Calculated properties

Q: What does r2SCAN+rVV10 with HSE06 band edges give for F-43m CdSe(100) on I4/mcm RbN3(001)?
A: The valence band offset Ev(CdSe) − Ev(RbN3) is 0.479 eV and the conduction band offset Ec(CdSe) − Ec(RbN3) is -3.69 eV.

Task: estimate the r2SCAN+rVV10 with HSE06 band edges result for P63mc AlN(10-10) on R-3 MgTiO3(10-14), fit 2.
Answer: valence band offset Ev(AlN) − Ev(MgTiO3) 1.73 eV and conduction band offset Ec(AlN) − Ec(MgTiO3) 2.10 eV

Task: estimate the r2SCAN+rVV10 with HSE06 band edges result for a NaF(100)/CuInSe2(110) junction.
Answer: valence band offset Ev(NaF) − Ev(CuInSe2) -4.43 eV and conduction band offset Ec(NaF) − Ec(CuInSe2) 3.67 eV

Q: What does r2SCAN+rVV10 with HSE06 band edges give for F-43m GaAs(110) on Pnnm RuSb2(110)?
A: The valence band offset Ev(GaAs) − Ev(RuSb2) is 0.260 eV and the conduction band offset Ec(GaAs) − Ec(RuSb2) is 1.04 eV.

Task: estimate the r2SCAN+rVV10 with HSE06 band edges result for a SnSe2(0001)/MoO3(100) junction.
Answer: valence band offset Ev(SnSe2) − Ev(MoO3) 2.55 eV and conduction band offset Ec(SnSe2) − Ec(MoO3) 0.618 eV

Q: What does r2SCAN+rVV10 with HSE06 band edges give for a LiOH(001)/AlInN2(100) [wurtzite (11-20)] junction?
A: The valence band offset Ev(LiOH) − Ev(AlInN2) is -3.05 eV and the conduction band offset Ec(LiOH) − Ec(AlInN2) is 0.620 eV.

Q: What does r2SCAN+rVV10 with HSE06 band edges give for a PbI2(0001) [4H polytype]/K2PdCl4(100) junction, coincidence cell 2?
A: The valence band offset Ev(PbI2) − Ev(K2PdCl4) is -0.522 eV and the conduction band offset Ec(PbI2) − Ec(K2PdCl4) is -1.37 eV.

Task: estimate the r2SCAN+rVV10 with HSE06 band edges result for a WO3(001)/Cu2WS4(001) junction.
Answer: valence band offset Ev(WO3) − Ev(Cu2WS4) -1.99 eV and conduction band offset Ec(WO3) − Ec(Cu2WS4) -2.63 eV

Q: What does r2SCAN+rVV10 with HSE06 band edges give for a BeTe(110)/BP(110) junction?
A: The valence band offset Ev(BeTe) − Ev(BP) is -0.308 eV and the conduction band offset Ec(BeTe) − Ec(BP) is 0.126 eV.

Q: What does r2SCAN+rVV10 with HSE06 band edges give for Pm-3m BaZrO3(100) on Pm-3m SrTiO3(100)?
A: The valence band offset Ev(BaZrO3) − Ev(SrTiO3) is -0.401 eV and the conduction band offset Ec(BaZrO3) − Ec(SrTiO3) is 0.943 eV.

Task: estimate the r2SCAN+rVV10 with HSE06 band edges result for an orthorhombic CaSnO3(100)/CuInS2(110) junction.
Answer: valence band offset Ev(CaSnO3) − Ev(CuInS2) -2.48 eV and conduction band offset Ec(CaSnO3) − Ec(CuInS2) 0.539 eV

Task: estimate the r2SCAN+rVV10 with HSE06 band edges result for Pnma CaTiO3(001) on Pnma GdAlO3(001), fit 3 (remark: 4f levels left out).
Answer: valence band offset Ev(CaTiO3) − Ev(GdAlO3) -0.174 eV and conduction band offset Ec(CaTiO3) − Ec(GdAlO3) -3.08 eV

Task: estimate the r2SCAN+rVV10 with HSE06 band edges result for a SrSe(100)/Ba2HfS4(001) junction.
Answer: valence band offset Ev(SrSe) − Ev(Ba2HfS4) 0.155 eV and conduction band offset Ec(SrSe) − Ec(Ba2HfS4) 1.47 eV

Task: estimate the r2SCAN+rVV10 with HSE06 band edges result for a GeSb2Te4(0001)/Zr3GeO8(001) junction.
Answer: valence band offset Ev(GeSb2Te4) − Ev(Zr3GeO8) 3.95 eV and conduction band offset Ec(GeSb2Te4) − Ec(Zr3GeO8) -1.54 eV

Task: estimate the r2SCAN+rVV10 with HSE06 band edges result for a rhombohedral Al2O3(0001)/CaZn2P2(0001) junction.
Answer: valence band offset Ev(Al2O3) − Ev(CaZn2P2) -2.89 eV and conduction band offset Ec(Al2O3) − Ec(CaZn2P2) 3.81 eV

Task: estimate the r2SCAN+rVV10 with HSE06 band edges result for a NaF(100)/Ag3PS4(100) junction.
Answer: valence band offset Ev(NaF) − Ev(Ag3PS4) -3.37 eV and conduction band offset Ec(NaF) − Ec(Ag3PS4) 3.17 eV